ordered Sn₀.₇₅Si₀.₂₅O₂ (R3̄) by r2SCAN => me* 0.21 mₑ